C5H12Cl2N2Pd (P212121), under 3 GPa pressure
functional: rVV10
remark: doubtful
hole effective mass m_h* harmonically averaged over directions: 3.909 m_e

V5RhGa2 (P-4m2)
functional: v2-sregTM
theoretical energy band gap: 0.00 eV

ScNbCN (P-6m2)
functional: vdW-DF3-opt2
formation energy per atom: -1.25 eV atom⁻¹

HfPo (F-43m)
functional: HISS+SOC
near-Fermi-level density of states (DOS, window half-width ≈ 0.2 eV): 1.075 states/eV per atom